DFT results

HSE06 run on SiO2 on the polar faces of 4H-SiC, Si atom (bonded to 4 C at 1.74 to 1.90 Å; 2.8 Å from the defect's centre; 3.7 Å into the 4H-SiC from the interface at the Si face (0001) of 4H-SiC) at a Si vacancy (charge +1; spin moment 1 μB; 5.8 Å into the 4H-SiC from the interface at the Si face (0001) of 4H-SiC) in a stack (remark: one small model of the interface; atoms move off their sites) finished: silicon partial atomic charge (IAO scheme, ground state) = 1.06 e
HSE06 run on Al2O3/SiO2 on Si(001), Si atom (bonded to 3 Si at 2.35 to 2.44 Å; 0.0 Å from the defect's centre; 0.5 Å into the Si from the Si/SiO2 interface at the channel's upper face) at a Si dangling bond (backed by three Si) (charge 0; spin moment 1 μB; 0.5 Å into the Si from the Si/SiO2 interface at the channel's upper face) in a stack (remark: one small model of the interface) finished: silicon partial atomic charge (IAO scheme, ground state) = -0.04 e
HSE06 run on Si4O5N2/Si(001) interface, Si atom (bonded to 1 H at 1.58 Å and 3 Si at 2.37 to 2.39 Å; bonded to the added H; 2.3 Å into the Si from the interface) at interstitial H (charge +1; 1.3 Å into the Si from the interface) in a stack (remark: one small model of the interface) finished: silicon partial atomic charge (IAO scheme, ground state) = 0.16 e
HSE06 run on SiO2 on Si3N4, Si atom (bonded to 4 N at 1.70 to 1.90 Å; 5.1 Å from the defect's centre; 2.4 Å into the amorphous Si3N4 from the interface) at a Si dangling bond (backed by three N) with Al in place of the Si (charge -1; spin moment 1 μB; 2.1 Å into the amorphous Si3N4 from the interface) in a stack (remark: one small model of the interface) finished: silicon partial atomic charge (IAO scheme, ground state) = 1.48 e